DFT results

compound, space group, method, result
RbAg5Se3, P4/nbm, r2SCAN, density 6.93 g/cm³; energy above competing phases 7 meV/atom; cohesive energy 2.91 eV/atom; states at Fermi level 0.05 per eV per atom
tetragonal Ni2GaOF5, I41md, r2SCAN, density 5.08 g/cm³; energy above competing phases 54 meV/atom; cohesive energy 4.42 eV/atom
triclinic Li2Pd2O3, P-1, r2SCAN, density 5.64 g/cm³; cohesive energy 4.00 eV/atom
rhombohedral TlBiF6, R-3, r2SCAN, density 6.61 g/cm³; energy above competing phases 226 meV/atom; cohesive energy 3.30 eV/atom